rev-vdW-DF2 gives an ordered monolayer of the carboxylic acid C7H5F9O2 (R-COOH → RCOO* + H*, R = 1H,1H,2H,2H-perfluorohexyl, H* on a surface anion) on unmodified HfO2(-111) in the monoclinic phase (3.44 molecules per nm², 3 per cell) (remark: not checked against measurements) a reaction energy per molecule (from the uncoated surface and the gas, negative if favourable) of -2.65 eV and a reaction energy per area (from the uncoated surface and the gas, negative if favourable) of -9.1 eV/nm².
DFT-r2SCAN predicts that a Zn atom (bonded to 4 O; 2.40 Å from the defect) at interstitial H (charge +1; as a hydroxyl; nearest metals Zn at 2.3 Å, Zn at 2.4 Å, Zn at 2.6 Å, In at 2.8 Å and Zn at 3.0 Å) in amorphous In-Ga-Zn-O (In:Ga:Zn = 5:1:3) (remark: such values missed their lab check; a learned potential made the glass) has a quadrupole coupling C_Q of ⁶⁷Zn of 19.7 MHz and a field-gradient asymmetry η of 0.77.
ωB97M-V//PBE0-D3(BJ) gives the gas-phase reaction Ta(GeH3)Cl4 → TaCl4 + GeH3 (remark: not checked against measurements) a Gibbs energy of reaction at 700 K and 1 bar of 49 kJ/mol.
HSE06//r2SCAN+rVV10 predicts that the reaction O(g) → O(surface) on H-capped Ge(110) (H:Ge = 1:1 in the top layer) carrying 1.5 adsorbed O per nm² (1.36 nm² cell) (remark: r2SCAN+rVV10 missed its lab check on metals) has a mean reaction energy (from zero up to this coverage) of -5.26 eV.
r2SCAN+rVV10 gives a shorted capacitor of wurtzite AlN (0001) between RhAl(110) electrodes (8 cation planes thick, CsCl-type RhAl strained to fit the film, abrupt single-domain model, polarized from bottom to top, with one N moved from the film's outermost layer into the electrode at the top interface, one per 83 Å², neutral cell, planes counted from the interface that the polarization points away from) (remark: not checked against measurements; the electrode is strained by up to 6.4%) a defect-induced band shift relative to the Fermi level in cation plane 1 of -0.01 eV, a defect-induced band shift relative to the Fermi level in cation plane 2 of -0.04 eV, a defect-induced band shift relative to the Fermi level in cation plane 3 of -0.07 eV, a defect-induced band shift relative to the Fermi level in cation plane 4 of -0.10 eV, a defect-induced band shift relative to the Fermi level in cation plane 5 of -0.13 eV and a defect-induced band shift relative to the Fermi level in cation plane 6 of -0.16 eV.
r2SCAN+rVV10 gives the etch step (*N)SiF3 + H2S(g) → *NH + SiF3(SH)(g) (H2S breaking the last Si-N back bond; once the site has reacted with 2 HF; the site also has a dative bond) on (0001) surface of β-Si3N4 terminated by NH2 (6.0 nm⁻²) and NH (6.0 nm⁻²) (1.50 nm² cell) (remark: other bonds change too; the reference surface relaxed to a lower form) a change in the cell's outward dipole (at the transition state, from the surface before the step) of -0.26 e Å, a highest occupied level of the slab (after the step, with any gaseous product gone, relative to vacuum) of -4.33 eV, a lowest unoccupied level of the slab (after the step, with any gaseous product gone, relative to vacuum) of -0.57 eV and a change in the cell's outward dipole (after the step, with any gaseous product gone, from the surface before the step) of 0.55 e Å.
DFT-HSE06 predicts that bismuth substituting for indium (Bi_In) in zinc blende InP (space group F-43m, cubic) (in its lowest form at each charge) has a change in formation energy at a hydrostatic volume change of -1.5% (charge +1, Fermi level at the valence band top) of 86 meV, a change in formation energy at a hydrostatic volume change of +1.5% (charge +1, Fermi level at the valence band top) of -82 meV, a change in formation energy at -2% biaxial strain in the (001) plane (charge +1, Fermi level at the valence band top) of 173 meV, a change in formation energy at +2% biaxial strain in the (001) plane (charge +1, Fermi level at the valence band top) of 18 meV, a change in formation energy at -1% strain under uniaxial stress along [110] (charge +1, Fermi level at the valence band top) of 75 meV and a change in formation energy at +1% strain under uniaxial stress along [110] (charge +1, Fermi level at the valence band top) of 4 meV.
DFT-r2SCAN predicts that a bismuth–sulfur defect pair (Bi_Si–S_Si) in diamond cubic Si (space group Fd-3m, cubic) (charge +1, C3v symmetry, atom: the defect's S, with 3 Si as neighbours) has a single-atom (Einstein) wavenumber (stiffest axis, with all other atoms held) of 297 cm-1, a single-atom (Einstein) wavenumber (middle axis, with all other atoms held) of 295 cm-1, a single-atom (Einstein) wavenumber (softest axis, with all other atoms held) of 180 cm-1 and a single-atom (Einstein) wavenumber (stiffest axis, with all other atoms held, 64-site cell, one k-point) of 300 cm-1.
rev-vdW-DF2 gives the band of the Ga-N stretch of NH2 bonded to Ga (one mode per cell) at the reacting site after the step N-H* + SiMe3(NMe2) → N-SiMe3* + HNMe2 on NH2/H-terminated GaN(10-10) (one NH2 on each surface Ga, one H on each surface N) (1.0 nm² cell) (remark: the product may have lower forms) a harmonic wavenumber of 569 cm-1.
HSE06 on r2SCAN geometries gives an In atom (neighbours O at 2.06, 2.09, 2.09, 2.09 and 2.28 Å; nearest metal In at 3.25 Å; 2.26 Å from the defect) at an O vacancy (charge +2; the missing O was bonded to 3 In and 1 Zn; nearest metals In at 2.3 Å, In at 2.3 Å, In at 2.6 Å, Zn at 2.7 Å and In at 3.3 Å) in amorphous indium zinc oxide with an atomic In:Zn ratio of 2:1 (remark: such values missed their lab check, which had only other elements; a learned potential made the glass; includes a lasting rearrangement of the glass) a quadrupole coupling C_Q of ¹¹⁵In of -218 MHz and a field-gradient asymmetry η of 0.22.
DFT-r2SCAN predicts that an In atom (neighbours O at 2.07, 2.15, 2.17 and 2.28 Å; H at 1.80 Å; nearest metal Ga at 2.95 Å; 1.8 Å from the defect) at an O vacancy holding one H (charge 0; as H on metal; the missing O was bonded to 1 In and 2 Ga; nearest metals Ga at 1.7 Å, In at 1.9 Å, Ga at 2.3 Å, Ga at 3.3 Å and In at 3.4 Å) in amorphous indium gallium oxide with an atomic In:Ga ratio of 1:5 (remark: not checked against measurements; a learned potential made the glass; this method's Ga and In couplings were 30 to 70% too small in two measured radicals; the isotropic part lacks core polarization; this form is never the stable one in HSE06) has an isotropic ¹¹⁵In hyperfine coupling of -364 MHz, a principal ¹¹⁵In hyperfine value (smallest in size) of -292 MHz, a principal ¹¹⁵In hyperfine value (middle in size) of -397 MHz and a principal ¹¹⁵In hyperfine value (largest in size) of -404 MHz.
r2SCAN on HSE06 geometries predicts that C on O's site in β-Ga2O3 (space group C2/m) (charge -1, spin 1/2, on the O site with 3 Ga at a mean 1.87 Å, about Cs symmetry, nucleus: O with 3 Ga at 1.84 to 1.95 Å, 2.77 Å from the atom with the most spin) has a quadrupole coupling eQVzz/h of ¹⁷O of 6.40 MHz and a net spin on the atom (in its Voronoi cell) of 0.050 electrons.
transition-state theory on r2SCAN+rVV10 gives a single Ni adatom on Au(111) under 3% of biaxial tension (remark: not checked against measurements; functionals disagree on its spin) a rate per path of hopping in the easiest direction (25 °C) of 4.8e+10 s⁻¹ and a rate per path of hopping in the easiest direction (100 °C) of 1.2e+11 s⁻¹.
r2SCAN+rVV10//rev-vdW-DF2 predicts that the reaction Mo(CO)2* → Mo(CO)* + CO* on Si-terminated Mo5Si3(110) (remark: the same calculation in rev-vdW-DF2 missed its lab check; only an estimate, as no saddle converged) has an activation barrier from the adsorbed reactant of 0.66 eV.
r2SCAN+rVV10//rev-vdW-DF2 predicts that the dissociation of adsorbed Si2H6 into adsorbed SiH3SiH2 and H on the Co-covered, Si-terminated CoSi2(111) surface (5.4 Co nm⁻²) (1.12 nm² cell) (remark: the same calculation in rev-vdW-DF2 missed its lab check on clean surfaces' barriers; may include the slab's own magnetism; no saddle was found on the path; a reactant or product has no intact minimum) has an energy of the proposed path's top above the separately adsorbed products of 0.97 eV and an energy of the proposed path's top relative to the gas-phase reactant of -2.69 eV.
PBEsol ΔSCF on r2SCAN+rVV10 geometries predicts that a surface Y atom (bonded to 5 O, and to Cl of the adsorbate; 1.4 Å below the adsorbate-free surface's top heavy atom) beside reacted MoO2Cl2 (split into ClMoO2 (on O and Y) and Cl (on Y)) on fluorinated (111) face of bixbyite-structured Y2O3 carrying 3.1 bridging fluorine atoms per square nanometer (coverage 0.52 per nm²) (remark: its lab check passed, but had no case like this; other products may be lower; less sure for a transition metal in a compound) has a core-level Y 3d5/2 binding-energy shift (relative to the substrate's own line) of 0.44 eV.
B3LYP-D4/C-PCM gives the first TS on the Si–Ge cleavage pathway for F⁻ attack on the SiGe model cluster Si(OH)3-Ge(GeH3)3 in aqueous solution (3 further explicit waters, etchant at 1 mol/L, associative path; at this point: Si-F forms) a Si-Ge distance (bond to the leaving group) of 2.386 Å, a magnitude of the imaginary frequency of 153 cm-1, a Si-F distance (forming bond) of 2.248 Å and an angle between the forming bond and the bond to the leaving group of 82 degrees.
RPBE-D3//r2SCAN+rVV10 predicts that WCl5 adsorbed on bare rutile SnO2(110) (coverage 0.78 per nm², intact) (remark: not checked against measurements; the gap nearly closes, so it's sensitive to the cell and method; depends on the slab's thickness; at best metastable, as a reacted form is lower in r2SCAN+rVV10) has an adsorption energy (negative if bound) of -2.14 eV.
PBEsol ΔSCF on HSE06+D3(BJ) geometries gives a Mo atom (bonded to 5 S at 2.36 to 2.39 Å; 2.4 Å from the defect's centre; 3.0 Å into the monolayer MoS2 from the other interface) at an S vacancy (charge 0; 1.5 Å into the monolayer MoS2 from the interface) in a stack of amorphous HfO2 on single-layer MoS2 (remark: atoms' shifts narrowly missed their lab check; one small model of the interface) a core-level Mo 3d binding-energy shift (relative to the mean line inside the monolayer MoS2 without the defect) of -0.15 eV, an initial-state part of the Mo 3d shift (relative to the mean line inside the monolayer MoS2 without the defect) of -0.06 eV and a final-state (screening) part of the Mo 3d shift (relative to the mean line inside the monolayer MoS2 without the defect) of -0.09 eV.
ωB97M-V/SMD//B3LYP-D4 gives the transition state in the aqueous cleavage of the Si-O bond of Si(CH3)(OH)2-OSiH3 (a cluster model of a low-k organosilicate) by H3PO4 (no further explicit waters, etchant at 1 mol/L, direct path with no adduct; at this point: Si-O forms, Si-O breaks and H transfer) a Si-O Wiberg bond order (bond to the leaving group) of 0.42, an intrinsic atomic orbital charge on the central Si of 1.80 e, an intrinsic atomic orbital charge on the leaving O of -0.82 e and a Si-O Wiberg bond order (forming bond) of 0.49.
r2SCAN+rVV10 predicts that the reaction O-H* + O-PCl2* → (O)2PCl* + HCl (later ligand exchange; following O-H* + PCl3 → O-PCl2* + HCl; the grafted P is bonded to one O of the surface) on amorphous SiO2 with 4.1×10¹⁴ OH/cm² (1.45 nm² cell) (remark: not checked against measurements; one patch of a glass that a learned potential made) has a reaction energy (to the separated products) of 0.38 eV, a reaction energy (to the separated products, at the best site found) of 0.32 eV, a reaction energy (to the adsorbed products, before desorption) of 0.02 eV and a desorption energy of the gaseous product of 0.36 eV.
ωB97M-V//ωB97X-D3(BJ) predicts that the gas-phase protolysis Pt(CH3)3Cp + CH3OH → Pt(CH3O)(CH3)3 + CpH has a Eckart tunneling factor at the highest transition state (100 °C) of 1, a Eckart tunneling factor at the highest transition state (200 °C) of 1, a Eckart tunneling factor at the highest transition state (300 °C) of 1 and a Eckart tunneling factor at the highest transition state (400 °C) of 1.
r2SCAN+rVV10 gives phosphorus-substituted Al0.75Sc0.25N in the wurtzite structure at an anion-site concentration of 4.17% (stress-free, one quasi-random Al36Sc12P2N46 cell, uniform polarization reversal through the layered hexagonal structure) (remark: not checked against measurements) a switching barrier of 188.2 meV per formula unit, an energy of the reversed state relative to the start, with the dopants left in place of 37.3 meV per formula unit and a spontaneous polarization (half the charge switched along c) of 112.0 μC/cm².
DFT-r2SCAN gives an O atom (bonded to 2 In and 1 Ga at 1.82 to 2.29 Å) in amorphous indium gallium oxide with an atomic In:Ga ratio of 1:1 (defect-free, quenched sample 8) (remark: such values missed their lab check; a learned potential made the glass) a quadrupole coupling C_Q of ¹⁷O of 4.51 MHz and a field-gradient asymmetry η of 0.89.